PBEsol run on B3 N2 P1 (I-4m2), +1.5% biaxial strain in the (110) plane, other dimensions held finished: energy relative to the unstrained cell = 7.120 meV/atom, mean in-plane stress, positive in tension = 9.867 GPa